Calculated properties

DFT (r2SCAN) gives monoclinic Y₅Pt₃ intermetallic [C2/c] an equilibrium crystal shape (ECS) elongation of 1.01, a degree of flatness of the equilibrium particle shape of 1.169, an area fraction of the dominant facet family in the Wulff shape of 16 %, a surface energy weighted by Wulff facet area fractions of 1.10 J m-2, a formation energy of a 5-nanometer particle of -0.847 eV atom⁻¹ and a Wadell sphericity of the Wulff polyhedron of 0.96.
DFT (r2SCAN) gives rhombohedral zirconium carbide (Zr₃C₂) [R-3m] an equilibrium crystal shape (ECS) elongation of 1, a degree of flatness of the equilibrium particle shape of 1.47, a surface energy weighted by Wulff facet area fractions of 1.707 J m-2 and a formation energy of a 5-nanometer particle of -0.616 eV atom⁻¹.
DFT (r2SCAN) predicts that orthorhombic palladium dioxide (PdO₂) [Pnnm] has an equilibrium crystal shape (ECS) elongation of 1.4, a degree of flatness of the equilibrium particle shape of 1.03, an area fraction of the dominant facet family in the Wulff shape of 50 %, a surface energy weighted by Wulff facet area fractions of 1.476 J m-2, a formation energy of a 5-nanometer particle of -0.320 eV atom⁻¹ and a Wadell sphericity of the Wulff polyhedron of 0.90.
DFT (r2SCAN) predicts that tetragonal yttrium gallium oxide (Y₄Ga₂O) [I4/mmm] has an equilibrium crystal shape (ECS) elongation of 1, a degree of flatness of the equilibrium particle shape of 1.1, an area fraction of the dominant facet family in the Wulff shape of 21 %, a surface energy weighted by Wulff facet area fractions of 1.08 J m-2, a formation energy of a 5-nanometer particle of -1.125 eV atom⁻¹ and a Wadell sphericity of the Wulff polyhedron of 0.96.
r2SCAN+rVV10 gives TbIrIn [P-62m] an equilibrium crystal shape (ECS) elongation of 1, a degree of flatness of the equilibrium particle shape of 1.05, an area fraction of the dominant facet family in the Wulff shape of 48 %, a surface energy weighted by Wulff facet area fractions of 1.52 J m-2, a formation energy of a 5-nanometer particle of -0.572 eV atom⁻¹ and a Wadell sphericity of the Wulff polyhedron of 0.96.
DFT (r2SCAN) predicts that monoclinic lithium thallium oxide (LiTl₃O₂) [C2/m] has an equilibrium crystal shape (ECS) elongation of 2.022, a degree of flatness of the equilibrium particle shape of 1.36, an area fraction of the dominant facet family in the Wulff shape of 32 %, a surface energy weighted by Wulff facet area fractions of 0.13 J m-2, a formation energy of a 5-nanometer particle of -0.955 eV atom⁻¹ and a Wadell sphericity of the Wulff polyhedron of 0.83.
DFT (r2SCAN) gives monoclinic scandium zirconium oxide (Sc₃ZrO₆) [P2₁/m] an equilibrium crystal shape (ECS) elongation of 1.19, a degree of flatness of the equilibrium particle shape of 1.046, an area fraction of the dominant facet family in the Wulff shape of 33 %, a surface energy weighted by Wulff facet area fractions of 1.41 J m-2, a formation energy of a 5-nanometer particle of -3.548 eV atom⁻¹ and a Wadell sphericity of the Wulff polyhedron of 0.92.
r2SCAN+rVV10 gives monoclinic HgIn₄Te₂Se [P2/m] an equilibrium crystal shape (ECS) elongation of 1, a degree of flatness of the equilibrium particle shape of 1.011, a surface energy weighted by Wulff facet area fractions of 0.43 J m-2, a formation energy of a 5-nanometer particle of -0.245 eV atom⁻¹ and a Wadell sphericity of the Wulff polyhedron of 0.92.